DFT results

| compound | space group | case | method | remark | result |
|---|---|---|---|---|---|
| (100)-oriented CaAuIn surface | Pnma | 10.9 Å film | HSE12 | - | electronic density of states near the Fermi level (within about 0.2 eV) 0.418 states/eV per atom |
| SrLaGa2 | P21/m | (010) surface, 10.8 Å film | HSE12s | - | electronic density of states near the Fermi level (within about 0.2 eV) 0.736 states/eV per atom |
| ScPd5Ag2 | I4/mmm | (100) surface, 6.0 Å film | HSE06 | doubtful | electronic density of states near the Fermi level (within about 0.2 eV) 0.275 states/eV per atom |
| (100)-oriented Ni4ZnAl surface | C2/m | 15.3 Å film | GAM | - | electronic density of states near the Fermi level (within about 0.2 eV) 0.865 states/eV per atom |
| Sc4ZrAg5 | P4/mmm | - | v2-sregTM | - | electronic density of states near the Fermi level (within about 0.2 eV) 0.983 states/eV per atom |
| (0001)-oriented CdSb2 surface | P-3m1 | 11.0 Å film | HSE06 | - | electronic density of states near the Fermi level (within about 0.2 eV) 0.466 states/eV per atom |
| Y2Ni2Ga | Immm | (010) surface, 7.9 Å film | PBEsol | - | electronic density of states near the Fermi level (within about 0.2 eV) 0.917 states/eV per atom |
| Pd2Bi | Cmc21 | (110) surface, 10.1 Å film | HSE03 | - | electronic density of states near the Fermi level (within about 0.2 eV) 0.455 states/eV per atom |
| Ta4WRu | - | (110) film, about 9 Å thick, with Fe for the outermost Ru | HSE12s | - | electronic density of states near the Fermi level (within about 0.2 eV) 0.514 states/eV per atom |
| BaZn2Si2 | I4/mmm | (100) surface, 6.7 Å film | BEEF-vdW | - | electronic density of states near the Fermi level (within about 0.2 eV) 0.440 states/eV per atom |
| Ru4RhPt3 | P4mm | - | r²SCAN | - | electronic density of states near the Fermi level (within about 0.2 eV) 1.074 states/eV per atom |
| (001)-oriented W3Ag2 surface | C2/m | 7.9 Å film | PBEsol | - | electronic density of states near the Fermi level (within about 0.2 eV) 0.919 states/eV per atom |
| (100)-oriented HfZrNb2Si2 surface | I4mm | 7.6 Å film | rev-vdW-DF2 | - | electronic density of states near the Fermi level (within about 0.2 eV) 1.164 states/eV per atom |
| WCo2Al | P4/mmm | - | LDA | - | electronic density of states near the Fermi level (within about 0.2 eV) 0.473 states/eV per atom; mean carrier speed at the Fermi energy 3.859 10⁵ m/s |
| CaMg5Ga2 | Immm | - | HSE06 | - | electronic density of states near the Fermi level (within about 0.2 eV) 0.306 states/eV per atom |
| SrPtCuAs2 | P4/nmm | - | HSE06 | - | electronic density of states near the Fermi level (within about 0.2 eV) 0.213 states/eV per atom |